reaction MoH2Cp2* → MoH2(cyclo[CCHCHCHCH])(Cp)* + H* on Mo(110) precovered with 11.4 H per nm², supercell area of 1.75 nm² by rev-vdW-DF2 (remark: this method missed its lab check on clean surfaces' barriers; the barrier may be far too high, as the path may not begin at the reactant's lowest pose; the clean surface's value is doubtful) → transition-state destabilisation relative to the clean surface, both energies referenced to the gas (positive = less stable) 1.26 eV
the reaction Si2H6* → SiH3SiH2* + H* on Si-terminated tetragonal MoSi2(112) precovered with 12.1 O per nm², 1.24 nm² cell by RPBE//rev-vdW-DF2 (remark: the layer has a lower arrangement that the search missed; the surface itself rearranges; may include a further rebuilding of the surface; it binds differently on the clean surface) → transition-state destabilisation relative to the clean surface, both energies referenced to the gas (positive = less stable) 0.61 eV
reaction H2* → 2 H* on Ru(0001) precovered with 1.3 PhEt per nm², 1.59 nm² cell, PhEt: ethylbenzene by rev-vdW-DF2 (remark: this method missed its lab check on clean surfaces' barriers; the clean surface's cell may differ in width) → transition-state destabilisation relative to the clean surface, both energies referenced to the gas (positive = less stable) 0.07 eV
step Ir(CH2CHCH2)(CO)3* + H* → Ir(CO)3* + CH3CHCH2* on Ir(211) with a preadsorbed H coverage of 5.5 nm⁻², supercell area of 1.82 nm² by optB88-vdW//rev-vdW-DF2 (remark: the same calculation in rev-vdW-DF2 missed its lab check on clean surfaces' barriers; only an estimate, as no saddle converged; the clean surface's value is doubtful) → transition-state destabilisation relative to the clean surface, both energies referenced to the gas (positive = less stable) 1.24 eV
F transfer to the surface (SiClF* → SiCl* + F*) on the Si-terminated C54-TiSi2(111) slab with a preadsorbed Si adlayer of 17.6 atoms nm⁻², supercell area of 1.36 nm² by RPBE//rev-vdW-DF2 (remark: the layer has a lower arrangement that the search missed; the surface itself rearranges; the layer rearranges into a lower form than its reference; the search may have missed a lower arrangement of the layer) → transition-state destabilisation relative to the clean surface, both energies referenced to the gas (positive = less stable) -0.66 eV
reaction RhCp(CO)2* → Rh(CO)2* + (Cp)* on Rh(111) precovered with 10.2 O per nm², supercell area of 1.57 nm² by rev-vdW-DF2 (remark: this method missed its lab check on clean surfaces' barriers; the barrier may be far too high, as the path may not begin at the reactant's lowest pose; DFT didn't follow the whole path; the clean surface's value is doubtful; it binds differently on the clean surface) → transition-state destabilisation relative to the clean surface, both energies referenced to the gas (positive = less stable) 3.06 eV
reaction Cu(hfac)(vtms)* → Cu(CF3C(O)CC(CF3)O)(vtms)* + H* on Al-terminated θ-CuAl2(001) precovered with 15.9 Al per nm², 1.83 nm² cell, hfac: hexafluoroacetylacetonate, vtms: vinyltrimethylsilane, SiC5H12 by RPBE//rev-vdW-DF2 (remark: the barrier may be far too high, as the path may not begin at the reactant's lowest pose; the clean surface was searched harder than the layer) → transition-state destabilisation relative to the clean surface, both energies referenced to the gas (positive = less stable) 0.66 eV
reaction cyclo[CCCHCHCH]* → CHCHCCCH* on Co/Si-terminated CoSi(100) precovered with 16.2 Si per nm², supercell area of 1.17 nm² by optB88-vdW//rev-vdW-DF2 (remark: the same calculation in rev-vdW-DF2 missed its lab check on clean surfaces' barriers; the barrier may be far too high, as the path may not begin at the reactant's lowest pose; the surface itself rearranges; the layer rearranges into a lower form than its reference; the layer is metastable) → transition-state destabilisation relative to the clean surface, both energies referenced to the gas (positive = less stable) 0.06 eV
reaction Ni(acac)2* → Ni(acac)* + acac* on Al/Ni-terminated NiAl(110) precovered with 2.4 CH3 per nm², 1.64 nm² cell, acac: acetylacetonate by rev-vdW-DF2 (remark: this method missed its lab check on clean surfaces' barriers; only an estimate, as no saddle converged; the clean surface's value is doubtful; it binds differently on the clean surface) → transition-state destabilisation relative to the clean surface, both energies referenced to the gas (positive = less stable) 0.22 eV